Calculated properties

orthorhombic Ag2RbAsSe4 (space group I222, No. 23) / r²SCAN+rVV10 / calculated band gap: 0.13 eV
monoclinic RuRb2Cl4F2 (space group C2/m, No. 12) / r²SCAN+rVV10 / gap slope with pressure: -51.9 meV/GPa / calculated gap slope with log volume: 0.82 eV / calculated least direct gap slope with log volume: 0.77 eV / log moment slope with log volume: 0.04 / hydrostatic bulk modulus: 15.9 GPa